{"compound": "amorphous InGaZnO4 surface carrying 6.9 × 10¹⁴ OH/cm²", "system": "band of the Si-H stretch of SiH3 bonded to O (the 2nd highest in wavenumber of 3 such; one mode per cell) at the reacting site before the step O-H* + O-SiH3* → (O)2SiH2* + H2 (earlier: SiH3(NiPr2) binds at O-H and loses NiPr2 as HNiPr2), cell area 1.2 nm²", "method": "DFT (PBEsol)", "remark": "such values missed their lab check in r2SCAN+rVV10; one small patch, and a learned potential made the glass", "harmonic wavenumber [cm-1]": 2115}
{"compound": "Ge(100)-(2×1), with one SH and one H on each dimer, and every SH on the same side of the row", "system": "band of the antisymmetric N-C stretch of CH3 bonded to N (3 modes per cell) at the reacting site after the step S-H* + Hf(NMe2)4 → S-Hf(NMe2)3* + HNMe2, 1.3 nm² cell", "method": "r²SCAN+rVV10", "remark": "the product may have lower forms", "harmonic wavenumber (intensity-weighted mean) [cm-1]": 1180}
{"compound": "wurtzite GaN", "system": "Fe dopant on a Ga site complexed with a Li interstitial defect (Fe_Ga–Li_i), charge 0, Cs symmetry, local vibrational mode: the 4th highest of 6, mostly of atoms other than the defect's Li, in a phonon gap", "method": "r2SCAN meta-GGA", "remark": "its lab check passed, but had no case like this", "harmonic wavenumber [cm-1]": 487}
{"compound": "bare ruthenium (0001) substrate", "system": "band of the rock of CH2 bonded to C and Ru (mixed with the skeletal bend at CH bonded to two C, Pt and Ru; Ru-C stretch of CH bonded to two C, Pt and Ru; the lower in wavenumber of 2 such; one mode per cell) at the reacting site after the step Pt(MeCp)Me3 → C9H15Pt* + H* (Pt(MeCp)Me3 dissociates at a C-H bond of the ring's methyl), cell area 1.0 nm²", "method": "rev-vdW-DF2", "remark": "such values missed their lab check in r2SCAN+rVV10; the product may have lower forms", "harmonic wavenumber [cm-1]": 316}